DFT results

Sr2PtIn2 (space group C2/m)
functional: r2SCAN meta-GGA
maximum ρλ over the transport axes: 58.8 ×10⁻¹⁶ Ω m²

CsRbSe5 (space group Cm)
functional: r²SCAN with spin–orbit coupling
valence-band spin splitting: 0.00 meV
conduction-electron spin splitting: 11 meV
coefficient α of the linear-in-k spin splitting in the conduction band: 0.10 eV Å

Ac3CoO6 (space group Cmc2_1)
functional: r²SCAN+U shifted to the HSE06 gap
direct optical absorption onset E_onset at 1 μm⁻¹: 3.37 eV
theoretical E_onset − E_g: 0.13 eV
direct optical absorption onset E_onset at 10 μm⁻¹: 4.00 eV
direct absorption coefficient at 589 nm: 0.00 per μm
ideal solar conversion efficiency of a 0.5 micron thick PV cell without phonon-assisted absorption: 1.6 %

RbLiSnSe3 (space group P21/m)
functional: r²SCAN+rVV10
valence-band separation E_v1 − E_v2: 0.24 eV

Sm-type Ho
functional: r2SCAN meta-GGA
5d orbital population per Ho atom (occupied states): 2.1
Ho 5d-band center vs. E_F (occupied states): -1.08 eV

SrRhPdSn2 (space group P4/nmm)
functional: r2SCAN meta-GGA
formation energy: -0.71 eV/atom

MnPuF6 (space group Fm-3m)
functional: HSE06 hybrid DFT
theoretical VBM–CBM gap: 2.68 eV

Zr6RuIn (space group R-3)
functional: r2SCAN meta-GGA
intensity reflection coefficient at 450 nm: 53 %
intensity reflection coefficient at 550 nm: 57 %
intensity reflection coefficient at 633 nm: 58 %
intensity reflection coefficient at 650 nm: 58 %